Calculated properties

When α-Sn in Fd-3m (+1% biaxial strain in the (110) plane) is calculated with LAK, the density of states within about 0.2 eV of the Fermi level is 0.044 states/eV per atom, the energy relative to the unstrained cell is 1.821 meV/atom and the mean in-plane stress, positive in tension is 0.739 GPa.
We ran PET-MAD-S 1.6+D3(BJ) (machine-learned potential) on LaSc2H3At6 in Cm (fixed LaSc2F3At6 cell) and found that its lowest optical phonon at the zone centre (negative if imaginary) is 45.13 cm⁻¹.
When Bi3O4I in P4/mmm is calculated with r2SCAN, the volume is 19.3 Å³ per atom.
We ran PBEsol on ordered Sc0.5Ga0.5N in R-3m and found that its density is 5.742 g/cm³, its mean distance to the nearest neighbour is 2.165 Å, its lattice constant a is 3.094 Å, its lattice constant c is 29.87 Å and its mean distance from the Ga site to its 6 nearest neighbours is 2.149 Å.
We ran GW (G₀W₀@HSE06) on H2HgNCl in Pmma (under uniaxial strain of +0.5% in the [010] direction) and found that its theoretical band gap is 5.10 eV.
We ran LDA on Al2NP in Pmm2 and found that its density of states within about 0.4 eV of the Fermi level is 0.047 states/eV per atom.
When In4PAs2Sb in P-4m2 is calculated with r2SCAN+D3(BJ), the energy of formation is -0.30 eV per atom.
When LiSnGaF6 in P312 is calculated with HSE06 (remark: doubtful: it includes the strain energy of another functional's geometry), the energy of formation is -2.68 eV per atom.
We ran r2SCAN on Pb2GeSiS8 in C2/m and found that its mean distance from the S site to its first shell of neighbours is 2.611 Å.
We ran PBEsol on Zr2N in Pnnm and found that its energy of formation is -1.38 eV per atom.
When Ag3NbS2TeSe in Cm ((001)-plane biaxial strain: +2%) is calculated with r2SCAN, the volume is 30.2 Å³ per atom.
We ran MACE-MPA-0 (machine-learned potential) on MgLaAgSi2 in I-4m2 and found that its energy of formation is -0.51 eV per atom.
When CS14 in R-3m (1.5 GPa) is calculated with vdW-DF-cx (remark: without LO-TO splitting), the top optical phonon is 1504 cm⁻¹.
When ZrNiCuAl in P-6m2 is calculated with HISS, the volume is 14.8 Å³ per atom.
We ran LDA on CdSnO3 in P21/m and found that its energy of formation is -1.50 eV per atom.
We ran PBEsol+SOC on Nb2MoCo in P4/mmm (+3.6% uniaxial strain along [001]) and found that its net moment is 0.28 μB per atom.